First-principles data

WSi$_2$ (I4/mmm), one S atom captured by the Si monovacancy, S next to 5 W and 9 Si, including the vacancy's formation, S taken from H2S with release of H2, removed Si referred to the pure element
functional: RPBE on rescaled r2SCAN geometries
remark: not checked against measurements; vacancy energies converge slowly with the cell's size in this crystal
solution energy (without zero-point energy): 2.42 eV
solution energy (with zero-point energy from r2SCAN): 2.35 eV

V$_2$N (P$\bar{3}$1m), interstitial In
functional: optB86b-vdW on r2SCAN geometries
remark: not checked against measurements
solution energy (against bulk In): 7.40 eV

an extra Rh atom in amorphous La2Si2O7, charge +3, Fermi level at mid-gap, mean over cells' lowest sites
functional: PBEsol on r2SCAN geometries
remark: not checked against measurements; a learned potential made the glass
solution energy (against bulk Rh): 3.82 eV
solution energy (against a free Rh atom): -2.85 eV

Ti$_2$AlN (P6$_3$/mmc), one C atom captured by the Al monovacancy, C next to 3 Ti and 2 Al, including the vacancy's formation, C taken from CH4 with release of H2, removed Al referred to the pure element
functional: r2SCAN+rVV10 on rescaled r2SCAN geometries
remark: not checked against measurements; a site further from the vacancy may bind it more
solution energy (without zero-point energy): 5.06 eV
solution energy (with zero-point energy from r2SCAN): 4.47 eV

TiB$_2$ (P6/mmm), Hf replacing Ti, rich limits set by the pure elements or spontaneous vacancies, ignoring other compounds
functional: optB86b-vdW on r2SCAN geometries
remark: not checked against measurements; may not be converged with the cell's size
solution energy (Ti-rich, Hf from bulk Hf): 0.51 eV
solution energy (B-rich, Hf from bulk Hf): -2.78 eV

WN (Pm$\bar{3}$m), Bi replacing N
functional: DFT-r2SCAN
remark: not checked against measurements
solution energy (against bulk Bi and N2): 9.84 eV

ZrB$_2$ (P6/mmm), Fe replacing B
functional: PBEsol on r2SCAN geometries
remark: not checked against measurements; may not be converged with the cell's size
solution energy (against bulk Fe and bulk B): 4.02 eV

Ti$_2$AlC (P6$_3$/mmc), Li replacing Al
functional: PBEsol on r2SCAN geometries
remark: not checked against measurements; a structure wasn't relaxed in its final electronic state
solution energy (against bulk Li and bulk Al): 1.82 eV

an extra Mo atom in amorphous Al2SiO5, charge +1, Fermi level at mid-gap, mean over cells' lowest sites
functional: DFT-r2SCAN
remark: not checked against measurements; a learned potential made the glass
solution energy (against bulk Mo): 3.40 eV
solution energy (against a free Mo atom): -2.21 eV

TaN (P$\bar{6}$2m), interstitial Br, most stable site, Br takes a site of N and pushes that atom out, Br next to 5 Ta and 4 N, host N displaced off the lattice sites, Br taken from HBr with release of H2
functional: PBEsol on rescaled r2SCAN geometries
remark: not checked against measurements; the small cell strains the interstitial, raising its energy
solution energy (without zero-point energy): 9.17 eV
solution energy (with zero-point energy from r2SCAN): 9.19 eV

Ta5N6 (P63/mcm), Ir on N's site
functional: optB86b-vdW on r2SCAN geometries
remark: not checked against measurements
solution energy (against bulk Ir and N2): 4.54 eV

NiSi$_2$ (Fm$\bar{3}$m), interstitial Na
functional: RPBE on r2SCAN geometries
remark: not checked against measurements
solution energy (against bulk Na): 3.19 eV

interstitially incorporated Zr in amorphous Si$_3$N$_4$, charge +1, Fermi level at mid-gap, mean over cells' lowest sites
functional: DD-PBE0 on r2SCAN geometries
remark: not checked against measurements; a learned potential made the glass; the guest binds to a flaw of the glass in some cells; an electronic state is unsure
solution energy (against a free Zr atom): -5.73 eV

interstitially incorporated Mg in amorphous Zn$_2$SiO$_4$, charge 0, mean over cells' lowest sites
functional: HSE06 on r2SCAN geometries
remark: not checked against measurements; a learned potential made the glass; charge or spin leaves the guest in some cells
solution energy (against a free Mg atom): -3.42 eV

HfC (Fm$\bar{3}$m), Fe replacing C
functional: RPBE on r2SCAN geometries
remark: not checked against measurements
solution energy (against bulk Fe and diamond): 5.51 eV

MoN (Pnma), Ir replacing Mo
functional: PBEsol on r2SCAN geometries
remark: not checked against measurements; the perfect host can distort, which makes this less sure
solution energy (against bulk Ir and bulk Mo): 3.30 eV

Ni3Si (Pm-3m), La on Ni's site
functional: RPBE on r2SCAN geometries
remark: not checked against measurements
solution energy (against bulk La and bulk Ni): 3.63 eV

NbN (P-6m2), Ir on N's site, rich limits set by the pure elements or spontaneous vacancies, ignoring other compounds
functional: DFT-r2SCAN
remark: not checked against measurements
solution energy (Nb-rich, Ir from bulk Ir): 6.92 eV
solution energy (N-rich, Ir from bulk Ir): 9.58 eV

interstitially incorporated Ni in amorphous SrTiO$_3$, charge +3, Fermi level at mid-gap, mean over cells' lowest sites
functional: DFT-r2SCAN
remark: not checked against measurements; a learned potential made the glass
solution energy (against bulk Ni): 1.37 eV
solution energy (against a free Ni atom): -3.22 eV

Ni$_2$Si (Pnma), interstitial B, most stable site, B taken from α-rhombohedral B
functional: RPBE on rescaled r2SCAN geometries
remark: not checked against measurements
solution energy (without zero-point energy): 1.97 eV

NbSi$_2$ (P6$_2$22), interstitial Zn
functional: DFT-r2SCAN
remark: not checked against measurements
solution energy (against bulk Zn): 3.24 eV

ZrSiO$_4$ (amorphous), one triplet O2 molecule, at one cell's lowest site, centred 2.75 Å from the nearest atom of the undisturbed glass, closest contact O to O 2.85 Å
functional: r2SCAN on r2SCAN+rVV10 geometries
remark: not checked against measurements; a learned potential made the glass; the search can miss sites where the gas takes an electron or reacts
solution energy (from the free gas, negative if bound): -0.02 eV

VN (P-6m2), Rh on V's site, rich limits set by the pure elements or spontaneous vacancies, ignoring other compounds
functional: DFT-r2SCAN
remark: not checked against measurements
solution energy (V-rich, Rh from bulk Rh): 4.71 eV
solution energy (N-rich, Rh from bulk Rh): 2.00 eV

TaB2 (P6/mmm), interstitial Zn
functional: optB86b-vdW on r2SCAN geometries
remark: not checked against measurements; it pushes an atom of B off its site
solution energy (against bulk Zn): 7.35 eV

MoSi$_2$ (I4/mmm), Pd replacing Mo
functional: PBEsol on r2SCAN geometries
remark: not checked against measurements; may not be converged with the cell's size
solution energy (against bulk Pd and bulk Mo): 2.05 eV

TiAlN$_2$ (I4$_1$/amd), one S atom captured by the N monovacancy, S next to 3 Al and 3 Ti and 2 N, including the vacancy's formation, S taken from H2S with release of H2, removed N referred to the pure element
functional: PBEsol on rescaled r2SCAN geometries
remark: not checked against measurements
solution energy (without zero-point energy): 3.90 eV
solution energy (with zero-point energy from r2SCAN): 3.85 eV

TiSi$_2$ (Cmcm), Ge replacing Si, the lowest of the inequivalent sites, rich limits set by the pure elements or spontaneous vacancies, ignoring other compounds
functional: PBEsol on r2SCAN geometries
remark: not checked against measurements
solution energy (Ti-rich, Ge from bulk Ge): -0.68 eV
solution energy (Si-rich, Ge from bulk Ge): 0.33 eV

Ni2Al3 (P-3m1), Li on Ni's site, rich limits set by the pure elements or spontaneous vacancies, ignoring other compounds
functional: optB86b-vdW on r2SCAN geometries
remark: not checked against measurements
solution energy (Ni-rich, Li from bulk Li): 1.56 eV
solution energy (Al-rich, Li from bulk Li): 0.01 eV

NbAl3 (I4/mmm), interstitial N, most stable site, N next to 5 Al and 1 Nb, N taken from NH3 with release of H2
functional: DFT-r2SCAN
remark: not checked against measurements
solution energy (without zero-point energy): 1.69 eV
solution energy (with zero-point energy): 1.27 eV

RhAl (Pm$\bar{3}$m), Ir replacing Al, rich limits set by the pure elements or spontaneous vacancies, ignoring other compounds
functional: RPBE on r2SCAN geometries
remark: not checked against measurements
solution energy (Rh-rich, Ir from bulk Ir): 1.14 eV
solution energy (Al-rich, Ir from bulk Ir): 2.72 eV

an extra Ni atom in amorphous SiO2 of ordinary density, built by bond switching, charge +2, Fermi level at mid-gap, mean over cells' lowest sites
functional: r2SCAN+rVV10 on r2SCAN geometries
remark: not checked against measurements; the glass is a bond-switching model
solution energy (against bulk Ni): 3.98 eV
solution energy (against a free Ni atom): -0.87 eV

one Ti interstitial in carbon-doped oxide (SiCOH) with one in four bridges being CH$_2$, charge 0, mean over cells' lowest sites
functional: r2SCAN+rVV10 on r2SCAN geometries
remark: not checked against measurements; the glass is a bond-switching model
solution energy (against bulk Ti): 1.96 eV
solution energy (against a free Ti atom): -2.91 eV